DFT results

F2 Lu1 S2 Sc1 (#74)
functional: HSE06
formation energy: -3.00 eV per atom

Bi3 Ga2 In3 P2 (#5)
functional: r2SCAN
formation energy: -0.16 eV per atom

Hg1 Mg5 O6 (#123)
functional: r2SCAN
formation energy: -2.44 eV per atom

Al2 Ca3 S6 (#146)
functional: r2SCAN+rVV10
formation energy: -1.81 eV per atom

Ge1 Pb9 (#160)
functional: LDA
remark: doubtful: it includes the strain energy of another functional's geometry
formation energy: 0.32 eV per atom

In1 Pt1 Ta1 (#216)
functional: PET-OMat-S (machine-learned potential)
formation energy: -0.38 eV per atom

Hg2InAlCl4 (Cm)
functional: AM05
remark: doubtful: it includes the strain energy of another functional's geometry
formation energy: -0.91 eV per atom

H6 Hf1 K2 (#189)
functional: PET-MAD-S 1.6 (machine-learned potential)
formation energy: -0.39 eV per atom

Ge3 Pb2 Si1 (#156)
functional: PET-MAD-S 1.6 (machine-learned potential)
formation energy: 0.27 eV per atom

Li3AgTe (P63/m)
functional: SevenNet-l3i5 (machine-learned potential)
formation energy: -0.51 eV per atom

beryllium monosulfide (BeS) (#136)
functional: r2SCAN
formation energy: -1.18 eV per atom
measured: BeS (zincblende, F-43m): formation enthalpy -56 kcal/mol (298.15 K, solution calorimetry)

Mo2CuC (P63/mmc)
functional: r2SCAN+SOC
formation energy: 0.13 eV per atom